Computed values

Crystal	Symmetry	Case	Functional	Remark	¹⁷O isotropic hyperfine coupling constant [MHz]	Axial component of the ¹⁷O hyperfine tensor, (A∥ − A_iso)/2 [MHz]	Oxygen-17 quadrupole coupling constant (QCC) [MHz]	Voronoi atomic spin population ρ [electrons]
monoclinic hafnia	P2_1/c	oxygen–zirconium defect pair (O_{i}–Zr_{Hf}), charge -1, spin 1/2, about C1 symmetry, nucleus: O with 1 O at 2.03 Å and 3 Hf at 2.08 to 2.20 Å, 2.03 Å from the atom with the most spin	PBEsol on HSE06 geometries	this charge is never the stable one	-35.2	-61.3	-3.94	0.379